| crystal | case | method | remark | electronic energy of reaction [eV] | Gibbs free energy of reaction at 200 °C and 1 bar partial pressure of each gas [eV] | Gibbs free energy of reaction at 300 °C and 1 bar partial pressure of each gas [eV] | Gibbs free energy of reaction at 400 °C and 1 bar partial pressure of each gas [eV] |
|---|---|---|---|---|---|---|---|
| the reaction RuCp2(g) + 5 N2H4(g) → Ru(s) + 10 HCN(g) + 10 H2(g) | - | RPBE//rev-vdW-DF2 | this method missed its lab check, putting depositions too far uphill | 8.95 | -3.49 | -5.49 | -7.53 |
| the reaction 3 NiCp(NO)(g) + SiCl4(g) + 7/2 H2(g) → Ni3Si(s) + 3 CpH(g) + 3 NO(g) + 4 HCl(g) | - | optB88-vdW//rev-vdW-DF2 | this method missed its lab check, putting depositions too far uphill | 4.35 | 2.21 | 1.76 | 1.31 |
| reaction MoCp(CO)2(NO)(g) + 17/18 O3(g) → Mo(s) + 5/6 CpH(g) + 2 CO2(g) + 5/6 CO(g) + NO(g) | - | r2SCAN+rVV10//rev-vdW-DF2 | this method missed its lab check, putting depositions too far uphill | -4.88 | -6.75 | -7.12 | -7.48 |
| reaction Rh(acac)3(g) + 3/2 Si2H6(g) → Rh(s) + 3 SiH3OC(CH3)(CHC(CH3)(O))(g) | acac: acetylacetonate | optB88-vdW//rev-vdW-DF2 | this method missed its lab check, putting depositions too far uphill | -1.33 | -1.89 | -2.01 | -2.12 |
| Ir(s) formation from IrF$_6$(g) and 3 CH$_3$CH$_2$OH(g) with 3 CH$_3$CHO(g) and 6 HF(g) as by-products | - | rev-vdW-DF2 | this method missed its lab check, putting depositions too far uphill | -3.34 | -7.28 | -8.01 | -8.74 |
| reaction 8/3 RhAl(s) + Rh(acac)(CO)2(g) → 4/3 Al2O3(s) + 11/3 Rh(s) + 21/4 C(s) + 7/4 CH4(g) | acac: acetylacetonate | RPBE//rev-vdW-DF2 | this method missed its lab check, putting depositions too far uphill | -6.99 | -6.58 | -6.47 | -6.36 |
| reaction NiCp2(g) + SiH3CH3(g) → NiSi(s) + 2 CpH(g) + 1/2 C2H4(g) + H2(g) | - | r2SCAN+rVV10//rev-vdW-DF2 | this method missed its lab check, putting depositions too far uphill | -0.64 | -1.51 | -1.69 | -1.86 |
| reaction NbI5(g) + Si2Cl6(g) + 11/2 H2(g) → NbSi2(s) + 6 HCl(g) + 5 HI(g) | - | r2SCAN+rVV10//rev-vdW-DF2 | this method missed its lab check, putting depositions too far uphill | 6.40 | 3.70 | 3.17 | 2.66 |
| reaction 6 Al(CH3CH(CH2)CH3)3(g) + Ru(C6H6)(chd)(g) → RuAl6(s) + chd(g) + C6H6(g) + 17/2 CH3CH(CH3)CH3(g) + 19/2 CH3C(CH2)CH3(g) + 1/2 H2(g) | chd: 1,3-cyclohexadiene | rev-vdW-DF2 | this method missed its lab check, putting depositions too far uphill | -2.51 | -12.80 | -14.81 | -16.78 |
| reaction Co(iPr-dad)2(g) + 2 SiH2I2(g) → CoSi2(s) + 2 CH3CH(CH3)NCCHNC(CH3)CH3(g) + 4 H2(g) + 4 I(g) | iPr-dad: 1,4-diisopropyl-1,4-diazabutadiene | rev-vdW-DF2 | this method missed its lab check, putting depositions too far uphill | 9.05 | 4.24 | 3.36 | 2.46 |
| the reaction Ru(tmm)(CO)3(g) + 20/3 [Al(CH3)2Cl]2(g) + 4/3 H2(g) → RuAl2(s) + 14/3 AlH(CH3)2(g) + 20/3 Al(CH3)Cl2(g) + 2 C2H2(g) + 3 CO(g) + 32/3 CH3(g) | tmm: trimethylenemethane | r2SCAN+rVV10//rev-vdW-DF2 | this method missed its lab check, putting depositions too far uphill | 35.64 | 19.83 | 16.97 | 14.13 |
| the reaction TiI4(g) + 4 SiHCl3(g) + 2 H2(g) → TiSi2(s) + 2 SiCl4(g) + 4 HCl(g) + 4 HI(g) | - | optB88-vdW//rev-vdW-DF2 | this method missed its lab check, putting depositions too far uphill | 6.52 | 4.63 | 4.28 | 3.93 |
| reaction NiCp(NO)(g) + 2 SiH3N(CH3)2(g) → NiSi2(s) + CpH(g) + 2 CH3NCH2(g) + 7/2 H2(g) + NO(g) | - | optB88-vdW//rev-vdW-DF2 | this method missed its lab check, putting depositions too far uphill | 2.77 | -0.41 | -0.97 | -1.55 |
| reaction 103/5 Mo(s) + Mo(PF3)6(g) → 6 Mo3P(s) + 18/5 MoF5(s) | - | optB88-vdW//rev-vdW-DF2 | this method missed its lab check, putting depositions too far uphill | -4.53 | -3.85 | -3.69 | -3.54 |
| reaction 23 Mo(s) + Mo(N(CH3)2)4(g) → 8 Mo2C(s) + 4 Mo2N(s) + 12 H2(g) | - | optB88-vdW//rev-vdW-DF2 | this method missed its lab check, putting depositions too far uphill | -6.14 | -14.99 | -16.25 | -17.55 |
| the reaction MoBr4(g) + 4 SiH3N(CH3)2(g) → MoSi2(s) + 4 CH3NCH2(g) + 2 SiBr2(g) + 8 H2(g) | - | r2SCAN+rVV10//rev-vdW-DF2 | this method missed its lab check, putting depositions too far uphill | 6.04 | -0.28 | -1.39 | -2.51 |
| reaction TiCl4(g) + 3 Al(CH3)3(g) → Al3Ti(s) + 5/2 C2H6(g) + 4 CH3Cl(g) | - | RPBE//rev-vdW-DF2 | this method missed its lab check, putting depositions too far uphill | 2.60 | 2.36 | 2.25 | 2.17 |
| reaction 2 Co(iPr-dad)2(g) + 9 Al(CH3)3(g) + 49/6 H2(g) → Co2Al9(s) + 76/9 CH3CHCH2(g) + 8 HCN(g) + 77/3 CH4(g) | iPr-dad: 1,4-diisopropyl-1,4-diazabutadiene | rev-vdW-DF2 | this method missed its lab check, putting depositions too far uphill | -4.22 | -18.60 | -21.59 | -24.48 |
| net reaction CoH(PF$_3$)$_4$(g) + AlH(CH$_3$)$_2$(g) = CoAl(s) + 4PF$_3$(g) + 2CH$_4$(g) | - | RPBE//rev-vdW-DF2 | this method missed its lab check, putting depositions too far uphill | -1.50 | -4.17 | -4.71 | -5.23 |
| reaction Ir(Me-amd)(CO)2(g) + SiH3CH3(g) → IrSi(s) + 3/2 CH3CHNCH3(g) + 1/2 CH2NH(g) + 2 CO(g) + 3/2 H2(g) | Me-amd: N,N'-dimethylacetamidinate | r2SCAN+rVV10//rev-vdW-DF2 | this method missed its lab check, putting depositions too far uphill | 1.12 | -1.29 | -1.74 | -2.19 |
| reaction Co(CO)3(NO)(g) → Co(s) + C(s) + 2 CO2(g) + 1/2 N2(g) | - | rev-vdW-DF2 | this method missed its lab check, putting depositions too far uphill | -2.81 | -3.46 | -3.59 | -3.72 |
| reaction Pt(acac)2(g) + 3 SiH2Cl2(g) → PtSi(s) + 2 CH3C(O)CHCCH2(g) + 2 SiCl2(g) + H2(g) + 2 HCl(g) + 2 H2O(g) | acac: acetylacetonate | RPBE//rev-vdW-DF2 | this method missed its lab check, putting depositions too far uphill | 4.57 | 0.40 | -0.41 | -1.21 |
| reaction 31 NiCp2(g) + 6 Si2Cl6(g) + 49 H2(g) → Ni31Si12(s) + 62 CpH(g) + 36 HCl(g) | - | optB88-vdW//rev-vdW-DF2 | this method missed its lab check, putting depositions too far uphill | -19.40 | -27.92 | -30.55 | -32.90 |
| reaction Ir(C2H4)2Cp(g) + AlCl3(g) + 2 H2(g) → IrAl(s) + CpH(g) + 2 C2H4(g) + 3 HCl(g) | - | r2SCAN+rVV10//rev-vdW-DF2 | this method missed its lab check, putting depositions too far uphill | 1.14 | -0.40 | -0.72 | -1.03 |
| reaction Co(CH2CHCH2)(CO)3(g) + SiH3CH3(g) → CoSi(s) + C2H4(g) + C2H2(g) + 3 CO(g) + 5/2 H2(g) | - | RPBE//rev-vdW-DF2 | this method missed its lab check, putting depositions too far uphill | 4.07 | 0.08 | -0.64 | -1.36 |
| reaction 4 RuAl(s) + [Al(N(CH3)2)3]2(g) → 6 AlN(s) + 4 Ru(s) + 3 C(s) + 9 CH4(g) | - | rev-vdW-DF2 | this method missed its lab check, putting depositions too far uphill | -13.65 | -18.98 | -19.92 | -20.84 |
| the reaction Ni(CH2CHCH2)2(g) → Ni(s) + CH3CHCH2(g) + CH2CCH2(g) | - | rev-vdW-DF2 | this method missed its lab check, putting depositions too far uphill | 0.23 | -0.68 | -0.86 | -1.04 |
| reaction 1/2 Ir(s) + H2O2(g) → 1/2 IrO2(s) + H2O(g) | - | rev-vdW-DF2 | not checked against measurements | -2.42 | -2.28 | -2.25 | -2.22 |